Simulation summary

α-GaCuO₂ by the RPA on a second structure type (on r2SCAN's orbitals) => ΔE_RPA(chalcopyrite) 163 meV per atom, magnitude of the RPA energy difference from the chalcopyrite phase 163 meV per atom
delafossite AgInO2 (R-3m) by the RPA on a second structure type (on r2SCAN's orbitals) => ΔE_RPA(chalcopyrite) 245 meV per atom, magnitude of the RPA energy difference from the chalcopyrite phase 245 meV per atom